Simulation summary

pyrochlore Lu2V2O7 (space group Fd-3m), at 8 GPa
functional: DFT-PBEsol
remark: doubtful: the average over energy may be far from the value at the Fermi level itself, and can even change the other way
N(E) within ~0.4 eV of EF: 0.473 states/eV per atom

Mo₃Ru (space group P2₁/m)
functional: DFT-r2SCAN
cell parameter a: 5.433 Å
lattice parameter b: 2.745 Å
unit-cell edge length c: 8.237 Å
D_calc: 10.52 g/cm^3
average nearest-neighbour interatomic distance: 2.649 Å
conventional-cell β: 90.84 deg